{"formula": "CsFeCu₃As₂", "sg": "P2₁/m, No. 11", "xc": "r2SCAN+rVV10", "ΔEf [eV per atom]": -0.21}
{"formula": "dolomite-type MgCd(CO₃)₂", "xc": "r2SCANh", "calculated direct gap Eg^dir [eV]": 6.30, "calculated density [g cm⁻³]": 4.17, "energy relative to the most stable decomposition products [meV/atom]": -6}